Computed values

Within PBE, Na2LiCu3Cl6 (space group P31m) is found to have an energy of formation of -1.09 eV/atom. Cs₂LiGaH₄F₂ (space group C2/m) was studied in PBEsol, where its transverse speed of sound in a polycrystal equals 1.799 km/s and its elastic Debye temperature equals 237.0 K.